First-principles data

Task: estimate the r2SCAN result for the dilute limit of Be doping in HfTi4N6 in Cmcm.
Answer: enthalpy of solution of Be substituting for N 1.77 eV, ΔH_sol(Be on N site) at saturation 3.80 eV and Be_N defect relaxation volume ΔV_rel 1.4 Å³